the surface reaction Ru(acac)2(CO)₂* -> Ru(acac)(CO)₂* + acac* on the (0001) surface of Ru precovered with 23.9 B per nm² (1.59 nm² cell, acac: acetylacetonate) was studied in harmonic transition-state theory on optB88-vdW//rev-vdW-DF2 (remark: the same calculation in rev-vdW-DF2 missed its lab check on clean surfaces' barriers; the surface itself rearranges; the search may have missed a lower arrangement of the layer; only an estimate, as no saddle converged; may be too fast, as any rise to the separated fragments isn't counted), where its log10 k_fwd (s⁻¹) at 200 °C equals -7.1, its log10 k_fwd (s⁻¹) at 300 °C equals -3.7, its log10 k_fwd (s⁻¹) at 400 °C equals -1.3 and its log10 of the reactive sticking probability at 300 °C equals -7.0.
Within harmonic transition-state theory on r2SCAN+rVV10//rev-vdW-DF2, the decomposition of surface-bound RhF₆ to surface-bound RhF₅ and F on Rh(111) with 9.9 coadsorbed O atoms per nm² (simulation cell of 1.01 nm² in the surface plane) (remark: the same calculation in rev-vdW-DF2 missed its lab check on clean surfaces' barriers; the energy of spin polarization is rev-vdW-DF2's; the layer rearranges into a higher form than its reference, and a lower one may exist; the barrier may be too high, as the path starts above the reactants' lowest state; the search may have missed a lower arrangement of the layer; no saddle was found on the path; the slab's lower magnetic state isn't used; may be too fast, as any rise to the separated fragments isn't counted) is found to have a log10 k_fwd (s⁻¹) at 200 °C of 1.2, a log10 k_fwd (s⁻¹) at 300 °C of 3.4 and a log10 k_fwd (s⁻¹) at 400 °C of 5.0.
the reaction H2O* → OH* + H* on Mo(321) precovered with 9.0 CO per nm² (1.11 nm² cell) was studied in harmonic transition-state theory on rev-vdW-DF2 (remark: this method missed its lab check on clean surfaces' barriers; the layer rearranges into a higher form than its reference, and a lower one may exist; the layer has a lower arrangement that the search missed; the search may have missed a lower arrangement of the layer), where its log10 k_fwd (s⁻¹) at 200 °C equals 4.0, its log10 k_fwd (s⁻¹) at 300 °C equals 5.6 and its log10 k_fwd (s⁻¹) at 400 °C equals 6.8.
the reaction SiH(CH3)3* → SiH(CH3)2* + CH3* on Ir(111) precovered with 3.1 acac per nm² (1.61 nm² cell, acac: acetylacetonate) was studied in harmonic transition-state theory on optB88-vdW//rev-vdW-DF2 (remark: the same calculation in rev-vdW-DF2 missed its lab check on clean surfaces' barriers; the layer has a lower arrangement that the search missed; the layer rearranges into a lower form than its reference; the search may have missed a lower arrangement of the layer; the barrier may be too low, as DFT didn't follow the whole path; may be too fast, as any rise to the separated fragments isn't counted), where its log10 k_fwd (s⁻¹) at 200 °C equals -16.2, its log10 k_fwd (s⁻¹) at 300 °C equals -11.3, its log10 k_fwd (s⁻¹) at 400 °C equals -7.9 and its log10 of the reactive uptake coefficient at 300 °C, excluding site blocking by the layer equals -23.3.